crystal & space group & method & remark & formation energy [eV/atom] \\
\hline
trigonal Bi₂SbTe₃ & P3̄m1 & vdW-DF2 & doubtful: it includes the strain energy of another functional's geometry & -0.1 \\